First-principles data

With r²SCAN, we obtain for a (011)-oriented Cd21PtSe22 surface (P-1, triclinic) (remark: perhaps lowered by a distortion) an E_surf of 0.34 J/m^2.
Calculations on MgBeSi2As4 (I-4, tetragonal) with r²SCAN yield a mean atomic volume of 21.1 Å³/atom.
Calculations on Ni2Zn3Sn2 (P63/mmc, hexagonal) with r²SCAN yield a shear modulus of elasticity of 32 GPa and a Young's modulus E of 87 GPa.
With HSE06, we obtain for SrCu2GeSe4 (P3121) a calculated Eg (direct) of 1.63 eV and a calculated band-gap energy (incl. SOC) of 1.56 eV.
Calculations on LiZnBe3AsTe3 (P3m1, trigonal) with r²SCAN yield a mean atomic volume of 21.5 Å³/atom.
Calculations on Ir2Ga (P4/mmm, tetragonal) with r²SCAN yield an E_form of -0.20 eV atom⁻¹.
With HSEsol, we obtain for LiMg7Hg23BS32 (Cm, monoclinic) an E_form of -0.57 eV atom⁻¹.
Calculations on CsGaTiO4 (Pna21, orthorhombic) with r²SCAN yield a calculated density of 3.97 g/cm3, a formation energy ΔEcp relative to the most competing phases of -22 meV per atom and a cohesive energy Ec of 5.43 eV atom⁻¹.
Calculations on W2NiRh2Ir3 (Amm2, orthorhombic) with r²SCAN yield a shear modulus of elasticity of 155 GPa and a Young's modulus E of 403 GPa.
Calculations on BaThP2 (R-3m, rhombohedral) with r²SCAN yield a B0 of 67 GPa.
Calculations on CuCrTi2S6 (P312) with r²SCAN yield an E_form of -1.20 eV atom⁻¹.
With r2SCAN+rVV10, we obtain for RbHf6Si6Sb4Te2 (I4/mmm, tetragonal) an E_form of -0.68 eV atom⁻¹.